First-principles data

*ScI₃ + *AlH₂ → *AlH₂I + *ScI₂ on the mixed Al/Sc-terminated Al₃Sc(111) surface / optB88-vdW//rev-vdW-DF2 (remark: the same calculation in rev-vdW-DF2 missed its lab check) / reaction barrier referenced to the separately adsorbed reactants: 1.34 eV
gaseous CoH(NH2)(CO)2(NO) / ωB97M-V//ωB97X-D3(BJ) (remark: spin-contaminated; a species has a lower, rearranged form) / spin multiplicity of the ground state: 1
a-InGaO (In:Ga = 1:5), O atom (bonded to 3 Ga; 2.92 Å from the defect) at interstitial H (charge -1; as H on metal; nearest metals Ga at 1.7 Å, In at 2.0 Å, Ga at 3.1 Å, Ga at 3.2 Å and Ga at 3.2 Å) / LAK on r²SCAN geometries (remark: such values missed their lab check; a learned potential made the glass; usually not the lowest form at this charge; includes a lasting rearrangement of the glass) / ¹⁷O QCC (C_Q): 4.22 MHz
bismuth-doped SnO₂ (space group P42/mnm) with 6.25% of the tin substituted (1.7×10²¹ dopant atoms/cm³), neutral dopants in a periodic supercell, undoped r2SCAN lattice parameters, without SOC / TASK on r²SCAN geometries (remark: not checked against measurements; its carriers are neither clearly free nor bound) / net magnetisation per impurity atom: 0.97 μ_B / magnetic moment of the bismuth atom: 0.30 μ_B / spin moment on the atoms adjacent to Bi: 0.61 μ_B